r2SCAN predicts that ordered Hf0.5Ti0.5O2 (P2/c) has a volume per atom of 11.1 Å3/atom. r2SCAN gives LaO4Os (Cmc21) a volume per atom of 13.1 Å3/atom.